compound; space group; system; theory; result
TeSO4; No. 15; at 8 GPa; DFT (LDA); computed band gap E_g 2.37 eV
Rh2MgS4; No. 227; on the lattice of MnRh2S4; DFT-PBEsol; "polycrystalline Poisson's ratio ν (Hill average) 0.419; longitudinal acoustic velocity (polycrystalline average) 6.002 km/s; polycrystalline shear wave velocity 2.246 km/s; Debye temperature from elastic wave velocities 295.6 K"
PdRhV2; No. 123; -; PET-OMat-S (machine-learned potential); E_f -0.29 eV atom⁻¹
Si3Bi4; No. 215; -; WC; lowest zone-center optical phonon frequency (negative if imaginary) 37.86 cm^-1